According to r2SCAN, Be1 N2 O1 Sr3 (space group P4/mmm) has a hole eff. mass (directional harmonic avg.) of 0.733 m₀. According to r2SCAN+SOC, C3 Ti2 Zr1 (space group Immm) (fixed Ti<sub>2</sub>VC<sub>3</sub> cell) has an average DOS within approximately ±0.2 eV of the Fermi level of 0.120 states/eV per atom.